DFT results

(2×1)-reconstructed Si0.5Ge0.5(100) surface with every dimer atom capped by a single Cl, after adsorbing 13.1 × 10¹⁴ O atoms/cm², reaction H2O(g) → O(surface) + H2(g), 1.23 nm² cell / RPBE//r2SCAN+rVV10 (remark: r2SCAN+rVV10 missed its lab check on metals; a rebuilt layer, which a real surface needn't reach; one random arrangement of the alloy) / coverage-averaged reaction energy, 0 → this coverage -0.95 eV